Calculated properties

crystal; symmetry; case; theory; result; measured
Bi₂Sb₂SeS₃Te₂; Pm; -; PBE+D3(BJ); theoretical minimum direct band gap 0.767 eV; -
magnesium fluoride; Pa-3; -; GGA-PBEsol; theoretical minimum direct band gap 6.847 eV; MgF2 (P42/mnm): band gap 12.2 eV
ordered In₀.₅Al₁.₅O₃; R3; N on the O site (4-fold site), doped with 8.33% nitrogen; GGA-PBE; "cell length a 5.023 Å; c 13.52 Å; average bond length at the dopant site (4 nearest neighbors) 2.035 Å; volume change per atom 1.232 %"; -
Cu2ZnGeTe4; I-42m; neutral Te-on-Cu antisite, under -0.5% of biaxial strain in the (001) plane (on the ordered crystal's own axes), 32-atom cell; GGA-PBEsol; theoretical HOMO-LUMO gap 0.000 eV; -
L12 TaCo3; Pm-3m; (111) surface, 8.3 Å film; GGA-PBEsol; surface energy γ 3.11 J m-2; -
HgB2CSi; Pmn21; -; LDA; density of states N(E) averaged over approximately E_F ± 0.4 eV 0.117 states/eV per atom; -
La₂Pt₃AuSnSi₃; P1; -; PET-OMat-S (machine-learned potential); "G_VRH 30.74 GPa; Hill-averaged Young's modulus 84.41 GPa; maximum phonon frequency at Γ (simulation cell) 360.8 cm-1; formation energy referenced to the C2 phases of La₂Pt₃AuSi₄ and La₂Pt₃AuSn₄ 30.14 meV per atom"; -
W2Mo3; C2/m; neutral Mo vacancy (site 1 of 2), 25-atom cell; GGA-PBEsol; "mean radial shift ⟨Δr⟩ of the defect's first neighbours (negative if inward) -0.018 Å; maximum host-atom displacement 0.025 Å"; -
hafnium monosilicide; -; film, in (001) orientation,, approx. thickness 8 Å, Pt instead of the outermost Hf; GGA-PBE; "mean NN distance 2.517 Å; out-of-plane distance between the outermost atoms 6.876 Å; d_NN between a substituted site and the rest of the film 2.371 Å"; -
molybdenum ditelluride; -; neutral Mo vacancy in a sheet, 36-atom supercell; HSE; "theoretical HOMO-LUMO gap 0.501 eV; net magnetic moment of the simulation cell (spin only) 2 μ_B; largest atomic spin magnetic moment 0.463 μ_B"; -
ordered Cd₀.₅Zn₀.₅O(11-20) surface; P3m1; film 6.9 angstroms in thickness; HSE06@PBE; EA 4.91 eV; -
Ta₂TiVC₄(010) surface; C2/m; film 7.7 angstroms in thickness; GGA-PBEsol; theoretical band gap E_g 0.00 eV; -